Computed values

formula, symmetry, case, functional, calculated band-gap energy [eV]
Li2TlI3, "P-4m2, No. 115", at a pressure of 1 GPa, PBEsol, 2.5
BeCN2, "I-42d, No. 122", at a pressure of 6 GPa, HSE06, 5.7
ZrPtS3Te, "P3m1, No. 156", under biaxial strain of -0.5% in the (0001) plane, HSEsol+SOC, 0.4
Mg4InNbO8, "F-43m, No. 216", -, TASK, 4.0